Within r2SCAN meta-GGA, S migration along the hcp Ru (112̄4)[11̄00] symmetric tilt GB (remark: this method missed its lab check) is found to have a diffusion activation energy along [11̄00], including any defect formation of 2.05 eV and a diffusion activation energy along [224̄3̄], including any defect formation of 1.96 eV. Within RPBE on rescaled rev-vdW-DF2 geometries, one W atom filling a single Ni vacancy 1.4 Å beneath the Al-terminated (100) facet of NiAl (remark: the same calculation in rev-vdW-DF2 missed its lab check on pure metals; the clean slab may be magnetic) is found to have a substitution energy of W for Ni relative to solid W and ferromagnetic bulk Ni of 1.71 eV. Within r2SCAN+rVV10 with HSE06 band edges, interstitial Si in Ge4SeS3 in P-1 (an ordered alloy) (remark: a charge may not be stable; a lower state may be missing) is found to have a charge-state transition level (4+/2+) referenced to the VBM of 0.13 eV and a charge-state transition level (4+/2+) under the CBM of 1.49 eV. Sn on Hf's site next to Sn on Hf's site in monoclinic HfO2 in P21/c (charge -1, spin 1/2, about C1 symmetry, nucleus: Hf with 7 O at 2.06 to 2.24 Å, 4.0 Å from the atom with the most spin) was studied in HSE06 hybrid DFT (remark: this charge is never the stable one; the isotropic part lacks core polarization), where its hafnium-177 hyperfine interaction tensor eigenvalue closest to zero equals 8.01 MHz, its intermediate-magnitude principal value of the ¹⁷⁷Hf hyperfine tensor equals 8.35 MHz and its ¹⁷⁷Hf HFC principal value Aii (greatest in magnitude) equals 10.9 MHz.